First-principles data

r2SCAN gives Cs3AuSi4 in Pmmn a calculated band gap of 1.02 eV.
r²SCAN+rVV10 gives C2F6 in R-3 a density of 2.49 g/cm³, an energy above competing phases of 66 meV/atom and a cohesive energy of 4.43 eV/atom.
r2SCAN gives Ca3SiO in Pnma an electron-phonon coupling λ with 0.05 electrons per atom in r2SCAN of 0.17, a logarithmic mean energy of the phonons that couple with 0.05 electrons per atom in r2SCAN of 19.6 meV, a superconducting temperature by anisotropic theory with 0.05 electrons per atom in r2SCAN of 0.0 K and a superconducting temperature with 0.05 electrons per atom in r2SCAN of 0.0 K.
r2SCAN predicts that the AsLaO(10-1) surface in P2$_1$/m has a work function of 2.32 eV.
Boltzmann equation in the hybrid HSE06 gives osarsite (AsOsS) (temperature: 300) a mean lattice thermal conductivity in HSE06 at 300 K of 47.1 W/(m K), a lattice thermal conductivity in its worst direction at 300 K by the Boltzmann equation in HSE06 of 41.78 W/(m K), a ratio of the best direction's lattice thermal conductivity to the worst's at 300 K by the Boltzmann equation in HSE06 of 1.30, a mean width of the phonons, as a share of their frequency, at 300 K by the Boltzmann equation in HSE06 of 0.26 % and a share of the lattice thermal conductivity that is tunnelling between modes at 300 K by the Boltzmann equation in HSE06 of 0.30 %.
r²SCAN+rVV10 predicts that LaSe$_2$Tl in Fd-3m has a net magnetic moment of 0.00 μB per atom.
Boltzmann transport at a constant relaxation time (r²SCAN's bands fitted to HSE06's, with spin-orbit coupling) predicts that NiHf2S4 in Fd-3m has a peak power factor with electrons at 300 K for 10 fs of 16.8 μW/(cm K²), a peak power factor with electrons at 300 K for 10 fs along the best axis of 16.8 μW/(cm K²), a peak power factor with holes at 300 K for 10 fs of 18.3 μW/(cm K²), a peak power factor with holes at 300 K for 10 fs along the best axis of 18.3 μW/(cm K²), a Seebeck coefficient without doping at 300 K of 32 μV/K and a conductivity mass with 10²⁰ electrons per cm³ at 300 K of 0.54 mₑ.
r²SCAN+rVV10 predicts that the K$_2$MnO$_7$V$_2$(001) surface in P4$_2$/mnm has an ionization potential of 3.01 eV.
r2SCAN gives Ba$_2$O$_5$W in Pnma a formation energy of -2.95 eV per atom.
HSE06+D3 gives MoS$_2$Se$_4$W$_2$ in R3m a calculated least direct gap of 0.88 eV, a density of 8.56 g/cm³ and an energy above competing phases of 38 meV/atom.
r2SCAN gives tangeite CaCuHO$_5$V a bulk modulus of 87 GPa.
HSE06 predicts that MgO$_2$Zn in P-4m2 (temperature: 300) has a lattice thermal conductivity along c at 300 K by the Boltzmann equation in HSE06 of 35.15 W/(m K).
HSE06 gives Be$_3$O$_8$V$_2$ in C2 a calculated least direct gap of 4.54 eV.
r²SCAN+U gives CuO$_3$Ra$_2$ in Cmcm a volume of 18.3 Å³ per atom.
r²SCAN+rVV10 gives AgCuHgSnTe$_4$ in I-4 a calculated band gap of 0.00 eV.
HSE06 predicts that ClF$_6$O$_2$P in C2/c has a calculated least direct gap of 3.72 eV.
r²SCAN+rVV10 gives BrGa$_2$Hg$_4$ITe$_6$ in Pm a net magnetic moment of 0.00 μB per atom.
r²SCAN+rVV10 gives BInP$_2$ in I-42d a volume of 17.3 Å³ per atom.
r2SCAN gives RuTa$_3$ in Fm-3m a density of 16.09 g/cm³, an energy above competing phases of 75 meV/atom, a cohesive energy of 7.78 eV/atom and a states at Fermi level of 0.51 per eV per atom.
r2SCAN predicts that the CuNa$_2$O$_4$V(110) surface in Pmn2$_1$ has a surface energy of 0.35 J/m².
the bands' velocities (r²SCAN, with PBEsol's spin-orbit correction) predicts that AlIr$_3$Zn$_2$ in P-3m1 (spin-orbit: if heavy) has a plasma energy in r2SCAN, with any correction for spin-orbit coupling of 6.34 eV.
r2SCAN predicts that B$_2$O$_6$ScV in R-3 has a shear modulus of 89 GPa and a Young's modulus of 232 GPa.
HSE06 gives BeCu$_2$GeS$_4$ in I-42m a volume of 17.3 Å³ per atom.
r2SCAN gives AgK$_3$Mo$_4$O$_{12}$ in Im-3m a density of 5.56 g/cm³, an energy above competing phases of 55 meV/atom, a cohesive energy of 5.14 eV/atom and a states at Fermi level of 0.22 per eV per atom.